PBEsol gives Li2MnF6 in P4_2/mnm (ε_biax = -2.4% in the (001) plane) a net magnetization of 0.33 μB/atom.